r2SCAN+rVV10 gives a substitutional titanium impurity at the gallium site (Ti(Ga)) in L21 FeCo2Ga (on 1 of 8 sublattice sites) (remark: doubtful) a DOS near EF (about ±0.4 eV) of 0.387 states/eV per atom, a spin polarization near the Fermi level of -3.84 %, a net μ_spin per cell of 41.39 μB and a maximum spin magnetic moment on a single atom of 3.017 μB. BEEF-vdW predicts that a substitutional tin impurity at the antimony site (Sn(Sb)) in tetragonal AgCu2SbSe4 (I-42m, #121) (on 1 of 4 sublattice sites) has a DOS near EF (about ±0.4 eV) of 0.365 states/eV per atom. HSE06 predicts that the (100) face of ThCr2Si2-type TbFe2Ge2 (I4/mmm, #139) (4.0 Å thick film) (remark: doubtful: it includes the strain energy of another functional's geometry) has a surface energy σ of 0.88 J/m2. r2SCAN gives a neutral cesium vacancy (V(Cs)) in tetragonal Cs2CuAuCl2Br4 (I4/mmm, #139) (30-atom simulation cell, with respect to the elemental phases) a formation enthalpy of 5.02 eV. LDA gives orthorhombic MgAgLa4HgSn (Pmmm, #47) a DOS near EF (about ±0.4 eV) of 1.044 states/eV per atom. r2SCAN predicts that a neutral carbon interstitial (C(i)) in tetragonal IrCu8 (I4/mmm, #139) (27-atom host supercell) has a greatest distance moved by any host atom of 0.135 angstrom. HSE06 gives CuBSSe (Cc) an a of 7.330 angstrom, a b of 7.330 angstrom, a length of lattice vector c of 5.821 angstrom, a density of 4.962 g/cm3, an average nearest-neighbor distance ⟨dNN⟩ of 2.060 angstrom and a cell angle beta (conventional cell) of 127.5 deg. HSE06 predicts that a neutral titanium vacancy (V(Ti)) in a sheet of GeTiTe3 (30-atom simulation cell, with respect to the elemental phases) (remark: doubtful: it includes the strain energy of another functional's geometry) has a formation enthalpy of 1.33 eV. PBEsol predicts that BaCaZnBi2 (Cmc21) has a lowest optical phonon frequency at Γ (imaginary shown as negative) of 39.88 cm-1. SG4 predicts that a substitutional germanium impurity at the silicon site (Ge(Si)) (next to 3 Co, 5 Hf and 1 Si) in monoclinic Hf2CoSi2 (C2/m, #12) (on 1 of 12 sublattice sites) has a DOS near EF (about ±0.4 eV) of 0.596 states/eV per atom. v2-sregTM gives a (11-20)-oriented film of IrRhZn4Si2 (~8 Å thick) a DOS near EF (about ±0.2 eV) of 0.303 states/eV per atom. rev-vdW-DF2 predicts that CaPtZn3 (Cmcm) (remark: doubtful: it includes the strain energy of another functional's geometry) has a formation enthalpy of -0.48 eV atom⁻¹. r2SCAN+rVV10 gives the (10-11) face of rhombohedral Ni2AuSn4 (R-3m, #166) (10.9 Å thick film) a DOS near EF (about ±0.2 eV) of 0.352 states/eV per atom. WC predicts that orthorhombic LiUFe4P4 (Cmmm, #65) has a DOS near EF (about ±0.4 eV) of 0.869 states/eV per atom. PET-OMAD-S (machine-learned potential) predicts that a substitutional indium impurity at the magnesium site (In(Mg)) in cubic Mg2Si (on 1 of 16 sublattice sites) has a substitutional energy of 0.75 eV. r2SCAN predicts that a substitutional lutetium impurity at the niobium site (Lu(Nb)) in fergusonite LaNbO4 (C2/c, #15) (on 1 of 4 sublattice sites) has a net μ_spin per cell of 2 μB and a maximum spin magnetic moment on a single atom of 0.692 μB. HSE06 predicts that a substitutional arsenic impurity at the sulfur site (As(S)) (next to 1 Mo and 2 Nb) in a sheet of NbMoS2Se2 (on 1 of 12 sublattice sites) (remark: doubtful: it includes the strain energy of another functional's geometry) has a substitutional energy of 2.16 eV. PET-OMat-S (machine-learned potential) gives a neutral sulfur vacancy (V(S)) (site 4 of 4) in monoclinic KLaGeS4 (P2_1, #4) (28-atom simulation cell, with respect to the elemental phases) a formation enthalpy of 1.69 eV. r2SCAN predicts that a substitutional zinc impurity at the gold site (Zn(Au)) (site 1 of 2) in orthorhombic YAu3 (Pmmn, #59) (on 1 of 24 sublattice sites) has a substitutional energy of 0.35 eV. EAM (force field) gives Mg4Ni2PdCu (C2/m) a V/N of 17.2 Å3/atom. HSE03+SOC predicts that the (11-20) face of trigonal GaAl3N3As (P3m1, #156) (6.5 Å thick film) has an EA of 3.49 eV. MS2 gives a substitutional arsenic impurity at the nitrogen site (As(N)) (site 2 of 2) in wurtzite-derived MgGeN2 (on 1 of 16 sublattice sites) (remark: doubtful: it includes the strain energy of another functional's geometry) a substitutional energy of 2.56 eV. LDA gives a substitutional cobalt impurity at the copper site (Co(Cu)) in tetragonal LaCu2Sb2Se2O4 (I4/mmm, #139) (on 1 of 8 sublattice sites) a DOS near EF (about ±0.4 eV) of 0.344 states/eV per atom, a net μ_spin per cell of 0.000 μB and a maximum spin magnetic moment on a single atom of 0.000 μB. PET-OMAD-S (machine-learned potential) gives the (11-20) face of rhombohedral HfTiN2 (R-3m, #166) (4.6 Å thick film) a surface energy σ of 2.99 J/m2.